DFT results

At the Boltzmann equation in r2SCAN+U level, V3Cu5TlO13 (space group P-1) shows an off-diagonal share of the phonon thermal conductivity at 300 K in an r2SCAN+U BTE calculation of 50.08 % and a mean relative phonon linewidth at 300 K (r2SCAN+U) of 4.9 %. At the Boltzmann equation in r2SCAN+U level, Mg2Ge3O8 (space group P63mc) shows an off-diagonal share of the phonon thermal conductivity at 300 K in an r2SCAN+U BTE calculation of 4.12 %, a ratio of maximum to minimum directional lattice thermal conductivity at 300 K from the Boltzmann transport equation with r2SCAN+U of 1.57, a smallest principal value of the lattice thermal conductivity tensor at 300 K from the Boltzmann transport equation with r²SCAN+U of 9.85 W/m-K, a mean phonon Γ/ω at 300 K (r2SCAN+U BTE) of 1.31 % and a r2SCAN+U direction-averaged lattice thermal conductivity κ_L at 300 K of 13.6 W/m-K. According to Boltzmann equation in r2SCAN+U, SrCaNiP2O8 (space group P-1) has an off-diagonal share of the phonon thermal conductivity at 300 K in an r2SCAN+U BTE calculation of 22.00 % and a mean phonon Γ/ω at 300 K (r2SCAN+U BTE) of 3.20 %. According to Boltzmann equation in r2SCAN+U, Cu5FeO8 (space group F-43m) has an off-diagonal share of the phonon thermal conductivity at 300 K in an r2SCAN+U BTE calculation of 2.00 % and a mean relative phonon linewidth at 300 K (r2SCAN+U) of 1.3 %. According to Boltzmann equation in r2SCAN+U, Pb2Mn2CrO9 (space group P-1) has an off-diagonal share of the phonon thermal conductivity at 300 K in an r2SCAN+U BTE calculation of 26.82 % and a mean relative phonon linewidth at 300 K (r2SCAN+U) of 5.3 %. According to Boltzmann equation in r2SCAN+U, juangodoyite Na2Cu(CO3)2 (space group P21/c) has an off-diagonal share of the phonon thermal conductivity at 300 K in an r2SCAN+U BTE calculation of 24.00 % and a mean phonon Γ/ω at 300 K (r2SCAN+U BTE) of 5.50 %. According to Boltzmann equation in r2SCAN+U, VGa2O4 (space group Imma) has an off-diagonal share of the phonon thermal conductivity at 300 K in an r2SCAN+U BTE calculation of 1.60 % and a mean relative phonon linewidth at 300 K (r2SCAN+U) of 1.1 %. According to Boltzmann equation in r2SCAN+U+rVV10, MoBr3 (molybdenum(III) bromide) (space group P63/mcm) has an off-diagonal share of the phonon thermal conductivity at 300 K in an r2SCAN+U BTE calculation of 1.38 % and a mean phonon Γ/ω at 300 K (r2SCAN+U BTE) of 1.40 %.